Simulation summary

1. In6P3AsSb2 [P3m1]: PET-OMat-S (machine-learned potential) (remark: without LO-TO splitting) highest zone-center phonon frequency 295 cm⁻¹
2. Zn2AuBaSi [I4mm]: r2SCAN meta-GGA resistivity times mean free path, ρλ (along c) 15.96 10⁻¹⁶ Ω m²
3. HfVAl2 [I4/mmm]: GGA-PBEsol formation energy -0.25 eV per atom
4. Mg2CaPAs [P3m1]: GGA-PBEsol (remark: without LO-TO splitting) highest zone-center phonon frequency 309 cm⁻¹